DFT results

compound; space group; case; method; remark; result
Pb5ZnSe6; No. 12; under uniaxial strain of +3% in the [001] direction, other dimensions fixed; vdW-DF2; -; directional harmonic mean hole mass ⟨1/mh*⟩⁻¹ 0.356 m₀
HfTiMo2Si4; Pmm2; at 6 GPa; r2SCAN+rVV10; -; DOS within ~0.2 eV of EF 0.401 states/eV per atom
PtPd2Te3Se3; No. 146; -; r2SCAN+rVV10; -; DOS within ~0.2 eV of EF 0.406 states/eV per atom
TaNbSi3C5; No. 156; -; MS2; -; DOS within ~0.2 eV of EF 0.318 states/eV per atom
Mn5Sn6; No. 71; lattice parameters set to Mn5Ga6 values; HSE03; -; calculated Eg 0.00 eV
Sr2Mg2ZnHg3Si4; No. 1; Cm chemical order, 39% hetero-pairs; hybrid DFT (HSE06); -; DOS within ~0.4 eV of EF 0.128 states/eV per atom
Hg6S2SeTe3; No. 47; -; DFT-PBEsol; -; calculated Eg 0.00 eV
CsPO2; No. 152; -; SevenNet-0 (machine-learned potential); -; B0 8 GPa
PbHgSe2; No. 38; -; rev-vdW-DF2; -; formation energy -0.21 eV per atom
AgAlSTe; No. 5; C2 ordering; DFT (r2SCAN); -; formation energy -0.63 eV per atom
Co6PtNi2; P-3m1; -; DFT (r2SCAN); doubtful: it includes the strain energy of another functional's geometry; formation energy 0.04 eV per atom
TaHf7; No. 139; -; DFT-PBEsol; -; atomic volume 20.9 Å³/atom